{"formula": "hexagonal Mg2Ni", "sg": "P6222", "case": "-3% [0001] uniaxial strain, lateral dimensions fixed", "xc": "DFT-LDA", "mean distance to the nearest neighbour [Å]": 2.565, "shortest distance from Ni to its first shell of neighbours [Å]": 2.538, "longest distance from Ni to its first shell of neighbours [Å]": 2.615}
{"formula": "Nb2Re2Se7Te", "sg": "Pm", "case": "+3% (001) biaxial strain, out-of-plane dimension fixed", "xc": "PBE+D3(BJ)", "mean distance to the nearest neighbour [Å]": 2.577, "shortest distance from Se to its first shell of neighbours [Å]": 2.475, "longest distance from Se to its first shell of neighbours [Å]": 2.651}
{"formula": "intermetallic Ag2CuSn", "sg": "Pmn21", "case": "+1.6% (100) biaxial strain, out-of-plane dimension fixed", "xc": "GGA-PBEsol", "mean distance to the nearest neighbour [Å]": 2.829, "shortest distance from Cu to its first shell of neighbours [Å]": 2.827, "longest distance from Cu to its first shell of neighbours [Å]": 2.993}
{"formula": "Ba3Sr3Ge2S2", "sg": "P-4m2", "case": "same cell size and shape as Ba3Sr3Pb2S2", "xc": "GGA-PBE", "mean distance to the nearest neighbour [Å]": 3.132, "mean distance from the Ge site to its 12 nearest neighbours [Å]": 4.168}
{"formula": "Li2PdP2O7", "sg": "Imma", "case": "+2.25% [100] uniaxial strain, lateral dimensions fixed", "xc": "GGA-PBE", "mean distance to the nearest neighbour [Å]": 1.660, "shortest distance from Li to its first shell of neighbours [Å]": 1.992, "longest distance from Li to its first shell of neighbours [Å]": 2.056}
{"formula": "intermetallic ZrCrMnOs", "sg": "I-4m2", "case": "same cell size and shape as ZrMoMnOs", "xc": "GGA-PBE", "mean distance to the nearest neighbour [Å]": 2.733, "mean distance from the Cr site to its 8 nearest neighbours [Å]": 2.733}
{"formula": "W2Mo2SeTe7", "sg": "Pm", "case": "-1.5% [010] uniaxial strain, lateral dimensions fixed", "xc": "rev-vdW-DF2", "mean distance to the nearest neighbour [Å]": 2.681, "shortest distance from Mo to its first shell of neighbours [Å]": 2.562, "longest distance from Mo to its first shell of neighbours [Å]": 2.746}
{"formula": "LaHfNO2", "sg": "Pmma", "case": "same cell size and shape as LaTiNO2", "xc": "r2SCAN meta-GGA", "mean distance to the nearest neighbour [Å]": 2.073, "mean distance from the Hf site to its 6 nearest neighbours [Å]": 1.988}
{"formula": "ScN (scandium nitride)", "sg": "Fm-3m", "case": "same cell size and shape as TbN", "xc": "GGA-PBE", "mean distance to the nearest neighbour [Å]": 2.454, "mean distance from the Sc site to its 6 nearest neighbours [Å]": 2.454}
{"formula": "ordered Mg0.5Zn0.5Te", "sg": "R3m", "case": "-1.5% [11-20] uniaxial strain, lateral dimensions fixed", "xc": "GGA-PBEsol", "mean distance to the nearest neighbour [Å]": 2.658, "shortest distance from Zn to its first shell of neighbours [Å]": 2.623, "longest distance from Zn to its first shell of neighbours [Å]": 2.665}
{"formula": "CuGaSeTe", "sg": "I212121", "case": "+3% (001) biaxial strain, out-of-plane dimension fixed", "xc": "DFT-LDA", "mean distance to the nearest neighbour [Å]": 2.477, "shortest distance from Se to its first shell of neighbours [Å]": 2.433, "longest distance from Se to its first shell of neighbours [Å]": 2.497}
{"formula": "CdZnSSe", "sg": "P3m1", "case": "same cell size and shape as HgZnSSe", "xc": "GGA-PBEsol", "mean distance to the nearest neighbour [Å]": 2.449, "mean distance from the Cd site to its 4 nearest neighbours [Å]": 2.536}
{"formula": "Si4GeSn3", "sg": "Cm", "case": "+2% uniaxial strain along [100], other dimensions held", "xc": "r2SCAN meta-GGA", "mean distance to the nearest neighbour [Å]": 2.504, "shortest distance from Si to its first shell of neighbours [Å]": 2.432, "longest distance from Si to its first shell of neighbours [Å]": 2.612}
{"formula": "TiSnS2Se2", "case": "sheet", "xc": "DFT-LDA", "mean distance to the nearest neighbour [Å]": 2.479, "height between the outermost atoms [Å]": 3.162, "lattice constant a [Å]": 3.483, "lattice constant b [Å]": 6.318, "mean distance from the Ti site to its 6 nearest neighbours [Å]": 2.500}
{"formula": "TaC (tantalum carbide)", "sg": "P-6m2", "case": "same cell size and shape as WC", "xc": "GGA-PBEsol", "mean distance to the nearest neighbour [Å]": 2.193, "mean distance from the Ta site to its 6 nearest neighbours [Å]": 2.193}
{"formula": "In3GaO6", "sg": "R3", "case": "+1.5% shear strain between [11-20] and [0001]", "xc": "GGA-PBE", "mean distance to the nearest neighbour [Å]": 2.075, "shortest distance from Ga to its first shell of neighbours [Å]": 1.993, "longest distance from Ga to its first shell of neighbours [Å]": 2.136}
{"formula": "MgCd2S3", "sg": "Imm2", "case": "on the lattice of MgCd2Se3", "xc": "GGA-PBEsol", "mean distance to the nearest neighbour [Å]": 2.591, "mean distance from the S site to its 4 nearest neighbours [Å]": 2.614}
{"formula": "monoclinic ZrO2", "sg": "P21/c", "case": "+1.5% [010] uniaxial strain, lateral dimensions fixed", "xc": "GGA-PBEsol", "mean distance to the nearest neighbour [Å]": 2.097, "shortest distance from Zr to its first shell of neighbours [Å]": 2.064, "longest distance from Zr to its first shell of neighbours [Å]": 2.282}
{"formula": "Fe3CoS2Se2", "sg": "Pm", "case": "-3% [100] uniaxial strain, lateral dimensions fixed", "xc": "GGA-PBEsol", "mean distance to the nearest neighbour [Å]": 2.186, "shortest distance from Co to its first shell of neighbours [Å]": 2.183, "longest distance from Co to its first shell of neighbours [Å]": 2.534}
{"formula": "ScAlN2", "sg": "P3m1", "case": "on the lattice of GaAlN2", "xc": "DFT-LDA", "mean distance to the nearest neighbour [Å]": 1.856, "mean distance from the Sc site to its 4 nearest neighbours [Å]": 1.961}
{"formula": "Zn3GeO4", "sg": "Cm", "case": "same cell size and shape as Sn3GeO4", "xc": "r2SCAN+rVV10", "mean distance to the nearest neighbour [Å]": 1.947, "mean distance from the Zn site to its 4 nearest neighbours [Å]": 2.108}
{"formula": "HfZrCo6B", "sg": "P4mm", "case": "-3.6% biaxial strain in the (100) plane, other dimensions held", "xc": "GGA-PBE", "mean distance to the nearest neighbour [Å]": 2.167, "shortest distance from B to its first shell of neighbours [Å]": 1.856, "longest distance from B to its first shell of neighbours [Å]": 1.931}
{"formula": "ordered Ge0.75Si0.25O2", "sg": "C2/m", "case": "-2.4% [001] uniaxial strain, lateral dimensions fixed", "xc": "r2SCAN meta-GGA", "mean distance to the nearest neighbour [Å]": 1.811, "shortest distance from Ge to its first shell of neighbours [Å]": 1.846, "longest distance from Ge to its first shell of neighbours [Å]": 1.887}
{"formula": "In2GaAl2P5 (indium gallium aluminum phosphide)", "sg": "R3m", "case": "+1% (10-10) biaxial strain, out-of-plane dimension fixed", "xc": "GGA-PBEsol", "mean distance to the nearest neighbour [Å]": 2.409, "shortest distance from P to its first shell of neighbours [Å]": 2.366, "longest distance from P to its first shell of neighbours [Å]": 2.566}
{"formula": "CdIn2SiO6", "sg": "P-6m2", "case": "same cell size and shape as CdIn2GeO6", "xc": "r2SCAN meta-GGA", "mean distance to the nearest neighbour [Å]": 1.942, "mean distance from the Si site to its 5 nearest neighbours [Å]": 1.860}
{"formula": "ScNi3", "sg": "Pm-3m", "case": "on the lattice of ScPd3", "xc": "GGA-PBEsol", "mean distance to the nearest neighbour [Å]": 2.789, "mean distance from the Ni site to its 12 nearest neighbours [Å]": 2.789}
{"formula": "Pd3As", "sg": "I-4", "case": "on the lattice of Pd3P", "xc": "DFT-LDA", "mean distance to the nearest neighbour [Å]": 2.418, "mean distance from the As site to its 9 nearest neighbours [Å]": 2.471}
{"formula": "MnP-type NiGe", "case": "+3% (001) biaxial strain, out-of-plane dimension fixed", "xc": "GGA-PBEsol", "mean distance to the nearest neighbour [Å]": 2.357, "shortest distance from Ni to its first shell of neighbours [Å]": 2.357, "longest distance from Ni to its first shell of neighbours [Å]": 2.824}
{"formula": "Ga2Se3 (gallium selenide)", "sg": "R-3c", "case": "same cell size and shape as Ga2S3", "xc": "GGA-PBEsol", "mean distance to the nearest neighbour [Å]": 2.383, "mean distance from the Se site to its 4 nearest neighbours [Å]": 2.455}
{"formula": "WTi2VS8", "sg": "Cmm2", "case": "+3.6% biaxial strain in the (001) plane, other dimensions held", "xc": "r2SCAN meta-GGA", "mean distance to the nearest neighbour [Å]": 2.353, "shortest distance from Ti to its first shell of neighbours [Å]": 2.364, "longest distance from Ti to its first shell of neighbours [Å]": 2.615}
{"formula": "LaOCl", "case": "nanosheet", "xc": "GGA-PBEsol", "mean distance to the nearest neighbour [Å]": 2.608, "height between the outermost atoms [Å]": 5.346, "lattice constant a [Å]": 3.959, "mean distance from the La site to its 4 nearest neighbours [Å]": 2.343}
{"formula": "CuCdGaO3 (copper cadmium gallium oxide)", "sg": "P3m1", "case": "same cell size and shape as CuCdInO3", "xc": "r2SCAN meta-GGA", "mean distance to the nearest neighbour [Å]": 2.150, "mean distance from the Ga site to its 6 nearest neighbours [Å]": 2.157}